compound & system & functional & remark & result \\
\hline
dehydrated amorphous SiO2 surface exposing strained silicon atoms and bearing 1.4 free OH groups per square nanometer & C atom (bonded to 3 H and C; 3.8 Å above the adsorbate-free surface's top heavy atom; one of 2 alike) of intact adsorbed SiH2(NEt2)2, coverage = 0.69/nm2 & r2SCAN ΔSCF on r2SCAN+rVV10 geometries & its lab check passed, but had no case like this; one small patch, and a learned potential made the glass; the surface is metastable, as it has a lower form; at best metastable, as a reacted form is lower & core-level C 1s binding energy (from the vacuum level of the adsorbate-free surface, calibrated to one measured line) 291.27 eV \\
Ta(110) (clean surface) & C atom (in CO; bonded to O, and to 3 Ta of the surface) of reacted CO2 (split into CO (on Ta) and O (on Ta)), coverage = 0.81/nm2 & r2SCAN ΔSCF on r2SCAN+rVV10 geometries & other products may be lower & core-level C 1s binding energy (from the Fermi level, calibrated to one measured line) 283.84 eV \\
Ge(100)-(2×1) slab with one SH at the same end of every dimer in a row and one H at the opposite end & C atom (in C6H18HfN3; bonded to 3 H and N; one of 6 alike) of the adsorbed product of the step S-H* + Hf(NMe2)4 → S-Hf(NMe2)3* + HNMe2, coverage = 0.78/nm2 & PBEsol ΔSCF on r2SCAN+rVV10 geometries & its lab check passed, but had no case like this; the product may have lower forms & core-level C 1s binding energy (from the vacuum level of the adsorbate-free surface, calibrated to one measured line) 290.80 eV \\
Cl:Si0.5Ge0.5(100)-(2×1) with both atoms of every dimer singly Cl-terminated & C atom (in CH3In; bonded to 3 H and In) of reacted InMe3 (split into CH3ClIn (with Cl from the slab, on Si) and C2H6 (with no bond to the surface)), coverage = 0.82/nm2 & PBEsol ΔSCF on r2SCAN+rVV10 geometries & its lab check passed, but had no case like this; one random arrangement of the alloy; other products may be lower & core-level C 1s binding energy (from the vacuum level of the adsorbate-free surface, calibrated to one measured line) 288.85 eV \\
(0001)-oriented α-Al2O3 with its surface hydroxylated to 15.3 bridging OH per nm² & C atom (in C2H6AlO; bonded to 3 H and Al) of the adsorbed product of the step O-AlMe2* + H2O2 → O-AlMe(OMe)* + H2O (earlier: AlMe3 monomer binds at O-H and loses Me as CH4), coverage = 0.73/nm2 & PBEsol ΔSCF on r2SCAN+rVV10 geometries & its lab check passed, but had no case like this; the product may have lower forms & core-level C 1s binding energy (from the vacuum level of the adsorbate-free surface, calibrated to one measured line) 287.87 eV \\
non-crystalline HfO2 carrying 6.7 OH per nm² of surface & C atom (bonded to 3 H and Al; one of 2 alike) of intact adsorbed AlHMe2, coverage = 0.84/nm2 & r2SCAN ΔSCF on r2SCAN+rVV10 geometries & its lab check passed, but had no case like this; one small patch, and a learned potential made the glass & core-level C 1s binding energy (from the vacuum level of the adsorbate-free surface, calibrated to one measured line) 287.71 eV \\
(2×2)-O_hcp/Ru(0001) at θ_O = 0.25 & C atom (in CH3O; bonded to 3 H and O) of the adsorbed product of the step MeOH → OMe* + H* (MeOH dissociates at a bond to H), coverage = 0.99/nm2 & RPBE ΔSCF on r2SCAN+rVV10 geometries & the product may have lower forms & core-level C 1s binding energy (from the Fermi level, calibrated to one measured line) 285.81 eV \\
hydroxylated wurtzite-phase ZnO(10-10) carrying 3.0 terminal and 3.0 bridging OH with 3.0 co-adsorbed H2O per nm² & C atom (in C2H5S; bonded to 3 H and C) of reacted EtSH (split into C2H5S (on Zn) and H2O (with OH from the slab, with no bond to the surface)), coverage = 0.75/nm2 & PBEsol ΔSCF on r2SCAN+rVV10 geometries & its lab check passed, but had no case like this; other products may be lower & core-level C 1s binding energy (from the vacuum level of the adsorbate-free surface, calibrated to one measured line) 289.20 eV \\